Simulation summary

Compound, Functional, Remark, Result
Zn0.1875Mg0.8125S/Ge on Ge(110), HSE06 + spin-orbit coupling, this method failed a lab check: barrier for electrons, CBM of Ge relative to Zn0.1875Mg0.8125S -0.414 eV
"AlAs/InAlAs (In fraction 0.5) heterojunction, pseudomorphic on AlAs(001)", HSE06 + spin-orbit coupling, -, CBM of In0.5Al0.5As relative to AlAs -0.0336 eV; VBM of AlAs relative to In0.5Al0.5As -0.437 eV; calculated energy gap of AlAs 1.99 eV; calculated energy gap of In0.5Al0.5As 1.52 eV
Ge0.875Sn0.125/Si0.09375Ge0.90625 on Ge0.9Sn0.1(001), HSE06 + spin-orbit coupling, -, CBM of Si0.09375Ge0.90625 relative to Ge0.875Sn0.125 0.187 eV; VBM of Ge0.875Sn0.125 relative to Si0.09375Ge0.90625 0.116 eV; calculated energy gap of Ge0.875Sn0.125 0.280 eV; calculated energy gap of Si0.09375Ge0.90625 0.584 eV
"Al0.25Ga0.75As0.25Sb0.75/In0.8125Al0.0625Ga0.125As heterojunction, pseudomorphic on In0.8125Ga0.1875As(001)", HSE06 + spin-orbit coupling, -, CBM of In0.8125Al0.0625Ga0.125As relative to Al0.25Ga0.75As0.25Sb0.75 -0.871 eV; VBM of Al0.25Ga0.75As0.25Sb0.75 relative to In0.8125Al0.0625Ga0.125As 0.439 eV; calculated energy gap of Al0.25Ga0.75As0.25Sb0.75 0.923 eV; calculated energy gap of In0.8125Al0.0625Ga0.125As 0.492 eV
"AlGaN (Al fraction 0.1875)/In0.125Al0.625Ga0.25N heterojunction, pseudomorphic on Al0.1875Ga0.8125N(10−10)", HSE06 + spin-orbit coupling, -, CBM of In0.125Al0.625Ga0.25N relative to Al0.1875Ga0.8125N 0.0795 eV; calculated energy gap of Al0.1875Ga0.8125N 3.62 eV; calculated energy gap of In0.125Al0.625Ga0.25N 3.80 eV
"Ge/AlPSb (Sb fraction 0.3125) heterojunction, pseudomorphic on Ge(110)", HSE06 + spin-orbit coupling, this method failed a lab check: barrier for electrons, CBM of AlP0.6875Sb0.3125 relative to Ge -0.182 eV
"InGaAs (In fraction 0.1875)/In0.1875Al0.1875Ga0.625As heterojunction, pseudomorphic on In0.1875Ga0.8125As(001)", HSE06 + spin-orbit coupling, -, CBM of In0.1875Al0.1875Ga0.625As relative to In0.1875Ga0.8125As 0.208 eV; VBM of In0.1875Ga0.8125As relative to In0.1875Al0.1875Ga0.625As 0.0970 eV; calculated energy gap of In0.1875Ga0.8125As 0.981 eV; calculated energy gap of In0.1875Al0.1875Ga0.625As 1.29 eV
"SrSnO3/Sr0.5Ca0.5Zr0.5Hf0.5O3 heterojunction, pseudomorphic on SrSn0.75Ti0.25O3(001)", a dielectric-dependent hybrid + spin-orbit coupling, this method failed a lab check: barrier for electrons, CBM of Sr0.5Ca0.5Zr0.5Hf0.5O3 relative to SrSnO3 1.97 eV
"AlGaAs (Al fraction 0.5625)/AlPSb (Sb fraction 0.375) heterojunction, pseudomorphic on GaAs(001)", HSE06 + spin-orbit coupling, -, CBM of AlP0.625Sb0.375 relative to Al0.5625Ga0.4375As -0.362 eV; VBM of Al0.5625Ga0.4375As relative to AlP0.625Sb0.375 -0.296 eV; calculated energy gap of Al0.5625Ga0.4375As 1.96 eV; calculated energy gap of AlP0.625Sb0.375 1.30 eV
"Ge/SiGe (Ge fraction 0.53125) heterojunction, pseudomorphic on Si0.75Ge0.25(001)", HSE06 + spin-orbit coupling, -, CBM of Si0.46875Ge0.53125 relative to Ge -0.201 eV; VBM of Ge relative to Si0.46875Ge0.53125 0.496 eV; calculated energy gap of Ge 0.583 eV; calculated energy gap of Si0.46875Ge0.53125 0.879 eV
"GaAsP (P fraction 0.5625)/InAlP (In fraction 0.5) heterojunction, pseudomorphic on GaAs(001)", HSE06 + spin-orbit coupling, -, CBM of In0.5Al0.5P relative to GaAs0.4375P0.5625 -0.106 eV; VBM of GaAs0.4375P0.5625 relative to In0.5Al0.5P 0.594 eV; calculated energy gap of GaAs0.4375P0.5625 1.71 eV; calculated energy gap of In0.5Al0.5P 2.20 eV
"YScO3/PbZr0.25Ti0.75O3 heterojunction, pseudomorphic on BiScO3(001)", a dielectric-dependent hybrid + spin-orbit coupling, this method failed a lab check: barrier for electrons, CBM of PbZr0.25Ti0.75O3 relative to YScO3 -3.01 eV